r2SCAN+rVV10 gives a gain peak (mostly the O-H stretch of OH bonded to Hf; the highest in wavenumber of 3 such) in the infrared difference spectrum (after less before, reacting groups only, field normal to the surface, 20 cm-1 line width) of the step O-Hf(C5H5)(OH)2* + H2O → O-Hf(OH)3* + CpH (earlier: HfCp(NMe2)3 binds at O-H and loses NMe2 as HNMe2, then H2O replaces the grafted group's NMe2 with OH, releasing HNMe2 (twice)) on (101)-oriented alpha-cristobalite SiO<sub>2</sub> with 4.9 Q3 Si-OH surface sites per nm² (1.6 nm² surface cell) (remark: not checked against measurements; the product may have lower forms) an IR intensity gained per cell (single-line equivalent at equal height) of 46 km/mol.